Within r²SCAN, an O atom (bonded to 1 In and 2 Ga; 3.05 Å from the defect) at an O vacancy holding one H (charge -1; as H on metal; the missing O was bonded to 3 In and 1 Ga; nearest metals Ga at 2.0 Å, Ga at 2.2 Å, In at 2.3 Å, In at 2.3 Å and In at 2.9 Å) in InGaZnO4 with an amorphous structure (remark: such values missed their lab check; a learned potential made the glass; metals trap two of the electrons, and in HSE06 such forms are almost never as stable as charge +1; includes a lasting rearrangement of the glass) is found to have a ¹⁷O NMR quadrupolar coupling parameter C_Q of 3.49 MHz and a quadrupolar asymmetry of 0.85.